GaIn5P3Sb3 (space group Pmm2); DFT-r2SCAN; bulk elastic modulus: 55 GPa
Sc2BiSbO8 (space group Immm, no. 71); SCAN; heat of formation: -2.37 eV atom⁻¹
potassium magnesium cadmium arsenide KMg2Cd2As3 (space group R-3m, no. 166); DFT-r2SCAN; effective mass of electrons: 0.07 m0
Au2Cu3 (space group R-3m), (0001) surface, 10.7 Å film; PBEsol+SOC (remark: doubtful); electron work function: 4.74 eV
Nb-Cr-Fe compound Nb2CrFe3 (space group R-3m, no. 166), Cr-site Sb (Sb_Cr), substituted fraction x = 1/4; optB88-vdW; density of states N(E) averaged over approximately EF ± 0.4 eV: 1.301 states/eV per atom; spin polarisation near the Fermi level: -11.35 %; net spin magnetization integrated over the cell: 5.872 μB; maximum local spin moment: 0.713 μB
Cr3HfTi2N6 (space group P3m1), Mn substituting for Cr (site 1 of 3), 1 in 12; DFT-r2SCAN; density of states N(E) averaged over approximately EF ± 0.4 eV: 0.270 states/eV per atom; spin polarisation near the Fermi level: -6.79 %; net spin magnetization integrated over the cell: 33.39 μB; maximum local spin moment: 3.968 μB
delafossite ScCuO2 (space group R-3m), (11-20) surface, 9.6 Å film; HISS; IP: 5.46 eV
NbVO5 (space group C2/m), Ti substituting for Nb, 1 in 6; r2SCAN+D3(BJ) (remark: doubtful: a label or description may not fit the structure that was computed); unit-cell parameter a: 10.16 Å; lattice parameter b: 3.682 Å; c-axis lattice parameter: 10.79 Å
tantalum chromium carbide Ta3CrC4 (space group P4/mmm, no. 123), Cr-site vanadium, substituted fraction x = 1/4; DFT-r2SCAN; density of states N(E) averaged over approximately EF ± 0.4 eV: 0.365 states/eV per atom; spin polarisation near the Fermi level: 22.30 %; net spin magnetization integrated over the cell: 7.97 μB; maximum local spin moment: 2.549 μB
SnGe3C6 (space group R3m); r2SCAN+rVV10; density of states N(E) averaged over approximately EF ± 0.4 eV: 0.154 states/eV per atom
bridgmanite (MgSiO3) (space group Pnma, no. 62), Mg-site Fe (Fe_Mg), substituted fraction x = 1/8; DFT-HSE06; substitutional energy: 2.92 eV
vanadium tungsten oxide VW4O12 (space group I4/mmm, no. 139), neutral antisite vanadium on the W sublattice, 34-atom supercell, elemental reference states; DFT-r2SCAN (remark: doubtful); defect formation energy: -1.31 eV